Q: What does RPA@r²SCAN give for IrPt2Ni in No. 47 (remark: doubtful: it includes the strain energy of another functional's geometry)?
A: The formation energy per atom is 0.00 eV/atom.

Q: What does HSE06 hybrid DFT give for ZrSiC2 in No. 160 (remark: doubtful: it includes the strain energy of another functional's geometry)?
A: The formation energy per atom is -0.01 eV/atom.

Q: What does SCAN+rVV10 give for CsRbK2CuAs2 in No. 160 (remark: doubtful: it includes the strain energy of another functional's geometry)?
A: The formation energy per atom is -0.39 eV/atom.

Q: What does HSE06 hybrid DFT give for CdSrMgMoO6 in No. 216?
A: The formation energy per atom is -2.10 eV/atom.

Task: estimate the HSE06 hybrid DFT result for Al4Si3GeP4 in No. 8.
Answer: formation energy per atom -0.42 eV/atom

Q: What does rVV10 give for SnPtS2Se2 in No. 156?
A: The formation energy per atom is -0.38 eV/atom.

Q: What does r2SCAN meta-GGA give for Ba4SSe3 in No. 47?
A: The formation energy per atom is -2.40 eV/atom.

Q: What does r2SCAN meta-GGA give for SrFeF6 in No. 148?
A: The formation energy per atom is -2.96 eV/atom.

Q: What does HSE06 hybrid DFT give for ScYN2 in No. 129 (remark: doubtful: it includes the strain energy of another functional's geometry)?
A: The formation energy per atom is -1.95 eV/atom.

Q: What does r²SCAN+D3(BJ) give for AlSbSiSe in P3m1?
A: The formation energy per atom is -0.33 eV/atom.

Q: What does rev-vdW-DF2 give for AlPS4 in No. 82?
A: The formation energy per atom is -0.69 eV/atom.

Task: estimate the DFT (PBEsol) result for MoB4 in No. 194.
Answer: formation energy per atom -0.29 eV/atom

Q: What does MACE-MPA-0 (machine-learned potential) give for Zr2TaAuN in No. 123?
A: The formation energy per atom is -0.86 eV/atom.

Q: What does r2SCAN meta-GGA give for CeTeH in No. 194?
A: The formation energy per atom is -1.33 eV/atom.

Q: What does AM05 give for Cu4Zn2SiGeS8 in No. 6 (remark: doubtful: it includes the strain energy of another functional's geometry)?
A: The formation energy per atom is -0.46 eV/atom.

Task: estimate the r2SCAN meta-GGA result for Sc2SbAs in No. 166.
Answer: formation energy per atom -1.35 eV/atom